First-principles data

* Er2CdS4 [Fd-3m]: revPBE+D3 lattice parameter a 11.063 Å [observed: a = 11.135 Å (spinel)]
* bcc Fe: DFT-PBE lattice parameter a 2.832 Å [observed: a = 2.93 Å (δ (bcc), high-temperature phase, X-ray diffraction)]